PBEsol+DMFT predicts that the (100) intermetallic FeCoPt2 surface (I4/mmm, No. 139) (5.7 Å film) has a maximum long-time d-shell magnetic moment in the paramagnetic phase of 2.934 μB and a maximum instantaneous local moment of a d shell of 3.057 μB.
OFR2 predicts that intermetallic TiRhCo2 (P4/mmm, No. 123) has an average DOS within approximately ±0.4 eV of the Fermi level of 1.236 states/eV per atom.